## amorphous Ga-Zn-O with Ga:Zn = 5:1, O atom (bonded to 2 Ga; to 3 Ga without the defect; 2.70 Å from the defect) at an O vacancy (charge 0; the missing O was bonded to 3 Ga; nearest metals Ga at 1.5 Å, Ga at 1.8 Å, Ga at 2.4 Å, Zn at 3.2 Å and Ga at 3.5 Å)
HSE06 on r2SCAN geometries results
remark: such values missed their lab check; a learned potential made the glass
¹⁷O C_Q: 5.95 MHz

## 2H-AlN, Hf(Al), charge -1, spin 1, about Cs symmetry, nucleus: Al with 4 N at 1.87 to 1.91 Å, 3.35 Å from the atom with the most spin
DD-PBE0 on HSE06 geometries results
remark: the ground state is unsure; the isotropic part lacks core polarization
isotropic hyperfine parameter a for ²⁷Al: 18.1 MHz
²⁷Al anisotropic hyperfine constant b (A∥ = a + 2b): 0.93 MHz

## gaseous CoH(iPr-amd), name: (N,N'-diisopropylacetamidinato)hydridocobalt
binary-encounter-Bethe (BEB) theory on Hartree-Fock orbitals with an ωB97M-V threshold results
remark: not checked against measurements; its ionization threshold is unsure
8 eV total electron ionisation (EI) cross-section: 0.0190 Å²
10 eV total electron ionisation (EI) cross-section: 0.334 Å²
12 eV total electron ionisation (EI) cross-section: 1.02 Å²
15 eV total electron ionisation (EI) cross-section: 3.06 Å²
20 eV total electron ionisation (EI) cross-section: 8.39 Å²
30 eV total electron ionisation (EI) cross-section: 16.8 Å²

## aqueous cleavage of the Ge-O bond of Ge(GeH3)3-OH (a cluster model of germanium) by HF2⁻, 3 additional explicit water molecules, 1 M etchant, associative mechanism
ωB97M-V/SMD//B3LYP-D4 results
remark: this method missed its lab check
electronic energy ΔE of the first intermediate (an adduct) with the separated reactants as zero: -21.4 kJ/mol
ΔE_elec of INT2 (adduct) vs. separated reactants: -42.7 kJ/mol

## clean anatase TiO2(101), C atom (bonded to H, 2 C and Co; one of 5 alike) of intact adsorbed CoCp(CO)2, surface concentration Γ = 0.86 nm⁻²
PBEsol ΔSCF on r2SCAN+rVV10 geometries results
remark: its lab check passed, but had no case like this
C 1s binding energy (referenced to the vacuum level of the adsorbate-free surface, calibrated to one measured line): 290.53 eV

## nitrogen in-diffusion at Ru(10-11), N overlayer of areal density 10.6 nm⁻² (7 atoms per cell), most weakly held atom penetrating from its optimal site no more than 2.15 Å beneath the surface to its optimal site 2.15 to 4.3 Å beneath it, remainder left adsorbed
rev-vdW-DF2 + harmonic transition-state theory results
remark: not checked against measurements
log₁₀(k/s⁻¹) at 200 °C: -1.5
log₁₀(k/s⁻¹) at 300 °C: 1.1
log₁₀(k/s⁻¹) at 400 °C: 2.9

## gas-phase formation of AlHCl2 and CH4 from AlH(CH3)Cl and HCl by protonolysis
ωB97M-V//ωB97X-D3(BJ) results
Eckart tunnelling factor κ at 100 °C for the highest TS: 1.4
Eckart tunnelling factor κ at 200 °C for the highest TS: 1.3
Eckart tunnelling factor κ at 300 °C for the highest TS: 1.2
Eckart tunnelling factor κ at 400 °C for the highest TS: 1.1

## Fe3(CO)9Te2 (solid), molecular crystal in the P-1 structure, primitive cell of 2 formula units
rev-vdW-DF2 results
remark: this method missed its lab check on differences between like compounds
change in zero-point vibrational energy (ZPVE) upon sublimation: -2.7 kJ/mol

## SiCl2 adsorbed on Si(111), with one H on each top Si atom, coverage 0.87 per nm², intact
r2SCAN+rVV10 results
min. d(Si–H), adsorbate Si to surface H: 1.90 angstrom
maximum change in Si–Cl bond length upon adsorption: 0.028 angstrom

## bare cubic TaN(100), distorted, reaction MoO2Cl* → MoO2* + Cl* (further dissociation; following MoO2Cl2 → MoO2Cl* + Cl*; the grafted Mo is bonded to one N and one Ta of the surface), 1.54 nm² surface cell
rev-vdW-DF2//r2SCAN+rVV10 results
remark: not checked against measurements; a higher saddle may lie on the way; its electronic state is in doubt; other bonds change too; the forward barrier counts from a state in which a bond has already changed; the ideal slab's distortion is peculiar to this cell; the saddle covers only a later part of the step; the saddle covers only part of the step; the saddle may be that of another motion; the starting surface has a lower form
barrier for the reverse reaction: 0.22 eV

## Si3Ti5 in P63/mcm, no. 193, bound He–vacancy pair, with the vacancy on the Si site,, helium with 2 Ti in its first coordination shell
r²SCAN results
closest He-Ti contact: 1.92 angstrom
He–vacancy distance (vacancy on the nearest ideal Si site): 1.03 angstrom

## W(110) with 3.5×10¹⁴ cm⁻² Br adsorbed on the terrace, etch step *WBr4 + *Br → WBr5(g) (the W is an adatom, and takes Br from the terrace), 1.13 nm² surface cell
RPBE//r2SCAN+rVV10 results
remark: not checked against measurements; a higher saddle may lie on the way; a structure isn't fully relaxed; other bonds change too; the saddle may be that of another motion
activation energy: 0.81 eV
energy barrier of the back reaction from the adsorbed products: 0.20 eV

## Ni2Si in Pnma, no. 62, bound B–vacancy pair, with the vacancy on the Si site,, boron with 9 Ni in its first coordination shell
r2SCAN+rVV10 on rescaled r2SCAN geometries results
remark: not checked against measurements
vacancy trapping energy of interstitial boron neglecting zero-point energy (positive when trapping is favorable): 3.08 eV
zero-point-corrected vacancy binding energy E_bind of interstitial B (ZPE from r2SCAN, positive when binding is favorable): 3.13 eV

## transition state of the gas-phase oxidative addition Ir(hfac)(CO)2 + H2O → IrH(hfac)(OH)(CO)2, singlet path; hfac: hexafluoroacetylacetonate
ωB97X-D3(BJ) results
imaginary-mode wavenumber (magnitude): 1337 cm^-1
Hirshfeld partial charge summed over the first reactant's atoms: 0.04 e

## La2Si2O7 in the amorphous state, one triplet O2 molecule, single-cell bottleneck, center-to-nearest-atom distance 1.75 Å in the pristine glass, closest gas–glass approach 2.45 Å between O and O
rev-vdW-DF2 on r2SCAN+rVV10 geometries results
remark: not checked against measurements; a learned potential made the glass; bonds of the glass change; the search can miss sites where the gas takes an electron or reacts; the barrier is only a lower bound for its path; a lower path may be missing
overall permeation barrier along the optimal minimum-energy path (MEP) through the glass, referenced to the isolated gas species: 1.63 eV
diffusion barrier (highest point on the lowest-barrier path through the glass, relative to the lowest-energy site): 1.80 eV

## NiSi(010) (clean surface, Pnma indexing, b = shortest axis), Cl atom (in Cl3Nb; bonded to Nb, and to Si of the surface; Cl-Nb 2.54 Å, Cl-surface Si 2.28 Å) of reacted NbCl5 (split into Cl3Nb (on Ni and Si), Cl (on Si) and Cl (on Ni and Si)), surface concentration Γ = 0.89 nm⁻²
RPBE ΔSCF on r2SCAN+rVV10 geometries results
remark: not checked against measurements; the thin slab distorts; the surface is metastable, as it has a lower form; other products may be lower
ΔEB(Cl 2p3/2) + Φ(adsorbate-free surface), relative to the average over 5 Cl bonded to Nb in gaseous NbCl5: -2.30 eV